DFT results

Crystal	Symmetry	System	Method	Result
CaMgSeS	Amm2, No. 38	-1.2% uniaxial deformation along [010]	HSE06	frequency of the lowest Γ-point optical mode (negative values denote imaginary frequencies) -120.6 1/cm
Rh$_{5}$Zn	Cmmm, No. 65	-	PET-OMAD-S (machine-learned potential)	frequency of the lowest Γ-point optical mode (negative values denote imaginary frequencies) 136.1 1/cm
Pd$_{3}$In	Pm-3m, No. 221	+1.6% [110] uniaxial strain, lateral dimensions fixed	r²SCAN	frequency of the lowest Γ-point optical mode (negative values denote imaginary frequencies) 111.0 1/cm
YZr2N3	I4/mmm	+1% biaxial strain in the (001) plane, other dimensions held	SevenNet-0 (machine-learned potential)	frequency of the lowest Γ-point optical mode (negative values denote imaginary frequencies) 124.6 1/cm
Pb$_{2}$FeO$_{2}$F$_{2}$	I4/mmm, No. 139	-	HSE03	frequency of the lowest Γ-point optical mode (negative values denote imaginary frequencies) -70.50 1/cm
Hf$_{3}$Rh	Fm-3m, No. 225	constrained to the Nb$_{3}$Rh lattice	PET-OMat-S (machine-learned potential)	frequency of the lowest Γ-point optical mode (negative values denote imaginary frequencies) 138.3 1/cm
NaLi2As	R3m	-	PBEsol	frequency of the lowest Γ-point optical mode (negative values denote imaginary frequencies) 103.4 1/cm; orientation-averaged phonon thermal conductivity at room temperature 2.183 W m⁻¹ K⁻¹; lattice thermal conductivity κ$_{⊥}$ (normal to c) at room temperature 2.573 W m⁻¹ K⁻¹; lattice thermal conductivity in the c direction at room temperature 1.402 W m⁻¹ K⁻¹; orientation-averaged phonon thermal conductivity at room temperature for isotopically pure material 2.187 W m⁻¹ K⁻¹
Sr$_{2}$AgZn	Amm2, No. 38	-	r²SCAN	frequency of the lowest Γ-point optical mode (negative values denote imaginary frequencies) 84.15 1/cm
TiIrCoIn	F-43m, No. 216	constrained to the ScIrCoIn lattice	r²SCAN	frequency of the lowest Γ-point optical mode (negative values denote imaginary frequencies) 142.9 1/cm
RbAg$_{2}$F$_{3}$	Immm, No. 71	-	LDA	frequency of the lowest Γ-point optical mode (negative values denote imaginary frequencies) 19.28 1/cm
tetragonal SrTiO$_{3}$	-	-	N12	frequency of the lowest Γ-point optical mode (negative values denote imaginary frequencies) -127.9 1/cm
Ba2AlTaO6	Fm-3m	+1.5% uniaxial strain along [001]	PBEsol	frequency of the lowest Γ-point optical mode (negative values denote imaginary frequencies) 131.2 1/cm; orientation-averaged phonon thermal conductivity at room temperature 8.105 W m⁻¹ K⁻¹; lattice thermal conductivity κ$_{⊥}$ (normal to c) at room temperature 8.304 W m⁻¹ K⁻¹; lattice thermal conductivity in the c direction at room temperature 7.708 W m⁻¹ K⁻¹; orientation-averaged phonon thermal conductivity at room temperature for isotopically pure material 8.133 W m⁻¹ K⁻¹